DFT results

Na3WO4Cl (space group P4/nmm); DFT-HSE06; calculated Eg^dir: 6.30 eV; calculated band gap including spin-orbit coupling: 6.26 eV; calculated SOC-corrected minimum direct gap: 6.30 eV